Computed values

PBE predicts that Ta₂Tc₃Fe (space group #194) has a net spin moment of 0.0 μB per atom.
PBEsol predicts that VTa₂NbS₈ (space group #47) (-3% biaxial strain in the (001) plane, other dimensions held) has a net spin moment of 0.0 μB per atom.
PBEsol predicts that HfNbTi₂O₈ (space group #6) has a net spin moment of 0.1 μB per atom.
Experiment gives Fe (bct, I4/mmm) a saturation moment per atom of 2.2 μB (40 K, 0.8 nm film on MgO(001), Au capped, polarised neutron reflection). r2SCAN predicts that elemental iron (space group #139) (+3.38% shear strain between [110] and [001]) has a net spin moment of 0.0 μB per atom.
PBE+U predicts that MnZnZrO4 (space group P4322) has a net spin moment of 0.0 μB per atom.
PBE predicts that Nb3Cr2FeB (space group Fd-3m) has a net spin moment of 0.2 μB per atom.
r2SCAN predicts that RuCu₂ (space group #225) has a net spin moment of 0.6 μB per atom.
LDA gives nickel monoselenide (space group #216) (on the lattice of CuSe) a net spin moment of 0.0 μB per atom.
PBE+U predicts that PtFe2O4 (space group Imma) has a net spin moment of 0.0 μB per atom.
HSEsol predicts that Ba₂HgFeS₄ (space group #123) (+0.5% biaxial strain in the (110) plane) has a net spin moment of 0.5 μB per atom.
LDA predicts that hexagonal FeNiGe (+0.8% biaxial strain in the (11-20) plane) has a net spin moment of 0.5 μB per atom.
PBE gives Ti₅TaC₄ (space group #156) a net spin moment of 0.1 μB per atom.
rVV10 gives Rb₂MnS₂ (space group #72) (on the lattice of Rb2MnSe2) a net spin moment of 1.0 μB per atom.
When unstrained Ni3Fe (Cu3Au type, Pm-3m) is measured, the saturation moment per atom is 1.2 μB (ordered, approximate). PBE predicts that Ni₃Fe (space group #166) (+3% biaxial strain in the (0001) plane, other dimensions held) has a net spin moment of 1.1 μB per atom.
PBEsol predicts that YFO (space group #194) (+3% biaxial strain in the (0001) plane) (remark: not the ground state) has a net spin moment of 0.8 μB per atom.
PBEsol gives manganese mononitride (space group #225) (remark: not the ground state) a net spin moment of 1.3 μB per atom.